Calculated properties

HSE06 predicts that the Al_Sn defect in Mg2SnSiAs4 (space group I-4, no. 82) has a (-/0) charge transition level above the VBM of 0.04 eV and a (-/0) charge transition level below the CBM of 1.85 eV.
HSE06 gives the Va_O defect in Si2N2O (disilicon dinitride oxide) (space group Cmc21, no. 36) a (0/2+) charge transition level above the VBM of 1.33 eV, a (0/2+) charge transition level below the CBM of 5.28 eV, a (-/0) charge transition level above the VBM of 5.75 eV, a (-/0) charge transition level below the CBM of 0.86 eV, a (2-/-) charge transition level above the VBM of 6.27 eV and a (2-/-) charge transition level below the CBM of 0.34 eV.
HSE06 predicts that the F_i defect in BaZnF4 (barium zinc fluoride) (space group Cmc21, no. 36) has a (-/0) charge transition level above the VBM of 1.12 eV and a (-/0) charge transition level below the CBM of 6.02 eV.
r2SCAN with HSE06 band edges gives the H_i defect in Ba3P6O6N8 (space group P-3, no. 147) a (-/+) charge transition level above the VBM of 2.72 eV and a (-/+) charge transition level below the CBM of 3.31 eV.
r2SCAN with HSE06 band edges predicts that the Va_Ca defect in olivine-type calcium orthogermanate (Wyck. 4a, frac. coords. 0 0 0) (remark: further charges may be stable) has a (+/2+) charge transition level above the VBM of 0.65 eV, a (+/2+) charge transition level below the CBM of 4.81 eV, a (2-/-) charge transition level above the VBM of 2.40 eV and a (2-/-) charge transition level below the CBM of 3.06 eV.
r2SCAN with HSE06 band edges predicts that N on O's site in Ca5Ga6O14 (space group Cmc21) (site 8b at 0.13 0.12 0.38) (remark: further charges may be stable) has a (2+/3+) charge transition level above the VBM of 0.84 eV, a (2+/3+) charge transition level below the CBM of 4.07 eV, a (0/2+) charge transition level above the VBM of 1.65 eV, a (0/2+) charge transition level below the CBM of 3.26 eV, a (-/0) charge transition level above the VBM of 2.57 eV and a (-/0) charge transition level below the CBM of 2.34 eV.
r2SCAN with HSE06 band edges predicts that the Mo_Mg defect in Mg3MoN4 (space group Pmn21, no. 31) (at (0.25, 0.33, 0.5) on the 4b Wyckoff position) has a (3+/4+) charge transition level above the VBM of 0.81 eV, a (3+/4+) charge transition level below the CBM of 3.45 eV, a (2+/3+) charge transition level above the VBM of 1.46 eV, a (2+/3+) charge transition level below the CBM of 2.80 eV, a (+/2+) charge transition level above the VBM of 2.17 eV and a (+/2+) charge transition level below the CBM of 2.09 eV.
r2SCAN with HSE06 band edges gives the Cu_Mg defect in niningerite (magnesium sulfide) a (0/+) charge transition level above the VBM of 0.60 eV, a (0/+) charge transition level below the CBM of 3.21 eV, a (-/0) charge transition level above the VBM of 1.61 eV and a (-/0) charge transition level below the CBM of 2.19 eV.
HSE06 gives the Li_Mg defect in SrMg2Sb2 (space group P-3m1, no. 164) a (-/0) charge transition level above the VBM of 0.04 eV and a (-/0) charge transition level below the CBM of 1.47 eV.
r2SCAN with HSE06 band edges gives the Ge_P defect in pseudocubic Si3P4 (space group P-43m, no. 215) a (0/+) charge transition level above the VBM of 0.53 eV and a (0/+) charge transition level below the CBM of 0.49 eV.
PBE0 gives the Zn_Ga–Ga_Zn center in InGaZnO4 (IGZO) (space group P2/m, no. 10) (chemically ordered alloy) a (0/+) charge transition level above the VBM of 0.58 eV.
r2SCAN with HSE06 band edges gives the Sb_Ge defect in Cu2HgGeSe2S2 (space group C2, no. 5) a (0/+) charge transition level above the VBM of 0.75 eV and a (0/+) charge transition level below the CBM of 0.01 eV.
r2SCAN with HSE06 band edges predicts that the Sb_Ge defect in melilite-type Ba2ZnGe2O7 has a (0/+) charge transition level above the VBM of 3.02 eV, a (0/+) charge transition level below the CBM of 2.02 eV, a (-/0) charge transition level above the VBM of 3.54 eV and a (-/0) charge transition level below the CBM of 1.50 eV.
r2SCAN with HSE06 band edges predicts that the Cl_O defect in Ti3Sn7O20 (space group Cmmm, no. 65) (8o site at (0.2, 0, 0.3)) (remark: further charges may be stable) has a (0/+) charge transition level above the VBM of 3.16 eV and a (0/+) charge transition level below the CBM of 0.55 eV.
HSE06 gives Al on Cu's site in CuHg2AlS4 (space group I-4) (remark: further charges may be stable) a (+/2+) charge transition level above the VBM of 1.30 eV, a (+/2+) charge transition level below the CBM of 0.03 eV, a (0/+) charge transition level above the VBM of 1.33 eV and a (0/+) charge transition level below the CBM of 0.00 eV.
r2SCAN+rVV10 with HSE06 band edges gives the Va_Br defect in RbAuBr4 (rubidium tetrabromoaurate) (space group P21/c, no. 14) (at (0.46, 0.7, 0.33) on a 4e lattice site) a (0/+) charge transition level above the VBM of 0.87 eV, a (0/+) charge transition level below the CBM of 1.56 eV, a (-/0) charge transition level above the VBM of 2.02 eV and a (-/0) charge transition level below the CBM of 0.42 eV.